First-principles data

With PBEsol ΔSCF on HSE06 geometries, we obtain for an O atom (bonded to 3 Si at 1.78 to 1.92 Å; 4.4 Å from the defect's centre; 1.7 Å into the amorphous SiO2 from the interface) at an O vacancy (charge +2; 5.2 Å into the amorphous SiO2 from the interface) in a stack of SiO2/Si3N4 stack (remark: atoms' shifts narrowly missed their lab check; one small model of the interface) a final-state contribution to the O 1s core-level shift relative to the mean line inside defect-free amorphous SiO2 of -0.93 eV.

Calculations on an O atom (bonded to 3 Al at 1.80 to 1.85 Å; 4.0 Å from the defect's centre; 2.8 Å into the amorphous Al2O3 from the interface) at an O vacancy (charge +2; 0.5 Å into the amorphous Al2O3 from the interface) in a stack of amorphous ZrO2 on amorphous Al2O3 with PBEsol ΔSCF on HSE06 geometries (remark: atoms' shifts narrowly missed their lab check; one small model of the interface; includes a wider rearrangement of the stack; includes this model's interface dipole) yield a final-state contribution to the O 1s core-level shift relative to the mean line inside defect-free amorphous ZrO2 of 1.15 eV.